Relaxed structures from a DFT study of interstitial H in a stack of amorphous ZrO2 between TiN(001) electrodes with 5.2 more O per nm²

They can include metastable forms and reference structures, such as a clean host or a free molecule. Learned potentials proposed many of the starting structures, and made any amorphous part.

A periodic cell (HN65O116Ti65Zr52), relaxed in r2SCAN:
299
Lattice="10.79 0 0 0 10.79 0 -0.3467 -0.4592 28.3002" pbc="T T T"
Ti 5.041 5.853 0.023
Ti 2.503 7.522 0.034
Ti 6.708 8.275 0.028
N 10.404 0.413 0.095
N 7.938 2.068 0.112
N 1.3 2.929 0.126
N 5.461 3.742 0.15
N 9.612 4.554 0.146
N 2.949 5.456 0.1
N 7.117 6.229 0.144
N 0.459 7.156 0.095
N 8.775 8.718 0.135
N 6.266 10.375 0.107
N 3.778 1.261 0.215
N 4.597 7.888 0.24
Ti 4.204 9.925 0.162
N 2.141 9.524 0.256
N 10.014 2.49 2.142
N 3.367 3.341 2.143
N 0.879 5.002 2.123
N 8.357 0.008 2.159
Ti 10.437 0.391 2.163
N 1.7 0.839 2.177
Ti 3.744 1.28 2.227
N 5.865 1.669 2.163
Ti 7.972 2.099 2.189
Ti 1.268 2.875 2.192
Ti 5.484 3.75 2.218
N 7.532 4.154 2.173
Ti 9.585 4.584 2.185
Ti 2.957 5.4 2.213
N 5.04 5.817 2.176
Ti 7.13 6.217 2.233
N 9.189 6.654 2.172
Ti 0.444 7.118 2.193
N 2.528 7.485 2.18
N 6.702 8.31 2.182
Ti 8.81 8.732 2.186
N 0.046 9.154 2.221
N 4.2 9.974 2.23
Ti 6.303 10.396 2.235
Ti 4.609 7.874 2.256
Ti 2.073 9.586 2.254
Ti 0.926 4.967 4.182
Ti 8.332 0.015 4.312
N 10.422 0.435 4.3
N 3.782 1.258 4.336
Ti 5.856 1.654 4.298
N 7.933 2.082 4.298
Ti 10.015 2.509 4.302
N 1.297 2.913 4.311
Ti 3.358 3.344 4.321
N 5.44 3.748 4.311
Ti 7.531 4.146 4.323
N 9.607 4.572 4.317
N 2.96 5.411 4.315
Ti 5.013 5.837 4.301
N 7.114 6.236 4.331
Ti 9.21 6.647 4.318
N 0.467 7.069 4.338
Ti 2.507 7.478 4.336
N 4.617 7.9 4.349
Ti 6.715 8.331 4.29
N 8.766 8.725 4.317
Ti 4.225 9.966 4.3
N 6.277 10.386 4.325
Ti 1.709 0.858 4.362
Ti 0.024 9.144 4.363
N 2.121 9.565 4.362
H 0.237 5.424 5.894
N 8.331 0.015 6.442
Ti 10.421 0.424 6.429
Ti 7.931 2.071 6.399
N 9.996 2.5 6.444
Ti 1.278 2.856 6.415
Ti 5.459 3.744 6.402
Ti 3.017 5.434 6.414
Ti 7.101 6.249 6.436
Ti 8.71 8.711 6.438
Ti 6.232 10.384 6.432
N 1.714 0.844 6.499
Ti 3.79 1.249 6.451
N 5.853 1.674 6.453
N 3.354 3.342 6.471
N 7.486 4.147 6.473
Ti 9.438 4.519 6.472
N 0.929 4.961 6.519
N 5.032 5.829 6.461
N 9.171 6.658 6.468
Ti 0.425 7.237 6.492
N 2.532 7.5 6.492
Ti 4.647 7.923 6.458
N 6.685 8.315 6.465
N 0.042 9.179 6.498
Ti 2.18 9.599 6.461
N 4.206 9.978 6.46
N 9.581 4.55 8.447
N 10.381 0.457 8.461
N 3.808 1.272 8.505
N 7.931 2.078 8.491
N 5.417 3.756 8.486
N 2.948 5.432 8.5
N 7.098 6.177 8.513
N 0.409 7.08 8.536
N 4.622 7.878 8.454
N 8.749 8.776 8.472
N 6.254 10.427 8.461
N 1.265 2.927 8.588
Ti 8.31 0.063 8.681
Ti 1.724 0.848 8.681
Ti 3.383 3.361 8.707
Ti 7.518 4.092 8.671
Ti 2.569 7.491 8.693
Ti -0.038 9.174 8.661
N 2.173 9.589 8.651
Ti 5.8 1.724 8.784
Ti 9.998 2.496 8.832
Ti 0.847 5.042 8.784
Ti 5.016 5.798 8.754
Ti 9.052 6.688 9.021
Ti 6.715 8.304 9.054
Ti 4.412 9.92 9.112
O 5.628 8.993 10.447
O 8.122 0.094 10.5
O 1.516 0.851 10.513
O 7.619 3.899 10.519
O 7.781 7.631 10.453
O 2.675 7.674 10.547
O 0.014 9.279 10.489
O 5.888 1.931 10.604
O 3.281 3.264 10.576
O 0.957 4.89 10.587
O 5.135 5.87 10.569
O 10.022 2.535 10.66
O 9.321 5.898 10.659
O 3.869 10.518 10.86
Zr 2.027 9.623 11.155
Zr 1.34 2.872 11.315
Zr 7.273 5.689 11.548
Zr 7.878 1.993 11.651
Zr 9.14 9.485 11.889
Zr 3.882 6.699 12.114
Zr 4.613 2.777 12.248
Zr 10.586 5.743 12.261
Zr 5.422 9.915 12.333
O 10.107 7.731 12.472
O 7.299 9.067 12.529
O 9.247 0.595 12.552
O 6.19 4.07 12.611
O 2.568 1.97 12.706
O 3.737 8.669 12.717
O 6 6.722 12.837
O 6.16 1.02 12.864
O 3.662 4.703 12.915
O 1.775 6.71 12.87
O 1.066 9.953 12.875
O 0.85 4.066 12.986
O 8.68 5.28 13.046
O 8.337 2.619 13.549
O 4.01 0.021 13.941
Zr 2.038 0.644 14.195
Zr 0.393 8.276 14.165
O 9.241 9.333 14.152
O 4.692 2.799 14.277
Zr 2.08 5.247 14.347
O 3.938 6.639 14.276
Zr 5.346 5.011 14.428
Zr 7.384 8.039 14.433
O 5.793 9.19 14.422
O 0.086 6.146 14.479
Zr 9.105 0.885 14.567
O 0.259 1.483 14.64
Zr 8.365 4.224 14.939
O 7.081 6.074 15.006
Zr 3.832 8.726 14.958
Zr 5.4 1.067 15.122
O 1.947 9.452 15.148
O 7.332 0.774 15.725
O 6.619 3.782 15.796
O 2.418 1.512 15.987
O 9.251 2.618 16.004
O 1.037 4.208 16.015
O 2.114 6.686 15.953
O -0.185 8.12 16.067
O 4.274 4.921 16.254
O 9.739 0.049 16.457
O 9.142 5.41 16.479
O 7.352 8.223 16.541
O 4.521 10.297 16.459
Zr 0.529 2.337 16.627
O 4.591 7.735 16.584
Zr 0.235 6.149 16.704
O 4.824 1.999 16.821
Zr 3.392 6.355 17.548
Zr 8.382 1.05 17.632
Zr 5.468 3.702 17.646
Zr 0.044 9.451 17.609
O 1.094 0.443 17.808
Zr 8.041 6.595 17.763
Zr 5.67 9.047 17.79
Zr 3.278 0.99 17.902
O 9.96 7.43 18.246
O 9.954 2.244 18.437
O 1.424 5.927 18.412
O 6.929 -0.137 18.468
O 1.886 2.655 18.497
O 7.212 2.663 18.454
O 1.788 8.746 18.498
O 6.577 5.419 18.565
O 4.015 4.812 18.735
O 4.443 10.29 19.017
O 9.631 10.355 19.036
O 4.423 7.622 19.053
O 7.135 7.973 19.119
O 4.44 2.249 19.195
O 9.222 5.282 19.193
Zr 0.41 1.22 19.713
O 2.356 0.415 19.944
Zr 2.913 3.675 20.017
Zr 8.175 3.736 19.975
Zr 0.055 6.526 19.975
Zr 3.028 9.06 20.028
Zr 5.933 0.913 20.17
Zr 5.888 6.69 20.435
Zr 8.205 9.372 20.507
O 8.003 0.705 20.761
O 10.002 8.217 20.759
O 6.445 2.75 20.981
O 1.646 7.654 21.016
O 6.21 9.758 20.991
O 1.294 2.58 21.105
O 1.734 5.104 21.096
O 9.519 2.881 21.229
O 7.226 5.11 21.235
O 4.547 5.324 21.361
O 0.209 0.244 21.597
O 10.022 5.585 21.644
O 7.281 7.587 21.618
O 4.365 7.835 21.605
O 3.69 2.948 21.697
O 4.668 0.656 21.825
Zr 2.642 1.109 21.996
O 2.729 9.787 21.99
Zr 2.876 6.353 22.347
Zr 0.495 8.947 22.336
Zr 5.572 3.792 22.436
Zr 0.294 4.043 22.411
Zr 9.047 1.141 22.503
O 8.902 9.746 22.456
Zr 5.014 9.565 22.665
Zr 8.263 6.216 22.761
O 7.733 2.393 23.497
O 9.995 7.642 23.556
O 1.927 7.761 23.581
O 10.404 2.503 23.683
O 6.702 5.111 23.737
O 2.128 1.816 23.843
O 1.469 5.147 23.795
O 9.534 4.946 24.044
O 3.978 5.691 23.99
O 6.62 9.935 23.974
O 1.05 10.097 24.025
O 4.888 2.868 24.064
O 7.53 7.402 24.306
O 3.955 -0.216 24.37
O 9.433 0.291 24.426
O 4.658 8.225 24.397
Zr 8.609 9.183 24.489
Zr 8.631 3.324 24.942
Zr 5.707 6.528 24.927
Zr 0.467 1.06 24.972
Zr 2.454 9.031 25.068
Zr 3.804 1.746 25.163
Zr -0.241 6.419 25.281
Zr 2.723 5.159 25.587
Zr 5.653 9.801 25.785
O 9.964 8.266 26.024
O 2 7.098 26.215
O 2.023 1.126 26.321
O 9.823 2.175 26.297
O 7.228 3.634 26.349
O 0.701 4.778 26.327
O 7.761 10.076 26.331
O 5.333 1.004 26.41
O 3.171 3.343 26.359
O 4.628 5.603 26.442
O 8.964 5.896 26.403
O 6.183 7.876 26.493
O 0.843 9.934 26.524
O 3.765 9.405 26.616
Ti -0.24 8.8 27.766
Ti 1.447 0.322 27.964
Ti 7.166 3.684 28.113
Ti 7.979 10.314 28.129
Ti 9.693 2.063 28.162
Ti 0.539 4.539 28.192
Ti 8.838 6.194 28.171
Ti 5.5 1.233 28.286
Ti 2.987 2.889 28.258
